Calculated properties

Within PBE, trigonal Si₃Ge₂Sn [P3m1, trigonal] (+0.5% uniaxial strain along [0001]) is found to have a unit-cell parameter a of 4.060 Å, a c of 10.07 Å, a crystal density of 4.022 g cm⁻³, a mean nearest-neighbour distance of 2.461 Å, a shortest Ge nearest-neighbour distance of 2.418 Å and a distance from Ge to its farthest first-shell neighbor of 2.577 Å. orthorhombic AgAuS (silver gold sulfide) [Cmcm, orthorhombic] was studied in PBEsol, where its volume equals 20.0 Å3/atom. MnFe2Co [P-6m2] was studied in r²SCAN, where its electronic density of states near the Fermi level (within about 0.2 eV) equals 1.063 states/eV per atom, its mean magnitude of the group velocity on the Fermi surface equals 2.632 10⁵ m/s, its spin polarization near EF equals -73.55 % and its maximum atom-resolved spin moment equals 3.511 Bohr magnetons. Within PET-MAD-S 1.6 (machine-learned potential), tetragonal PbGeSi₁₄ [P4̄2m, tetragonal] (-1% biaxial strain in the (100) plane) is found to have a strain energy of 1.720 meV atom⁻¹ and a direction-averaged in-plane stress σip (positive for tension) of -1.344 GPa.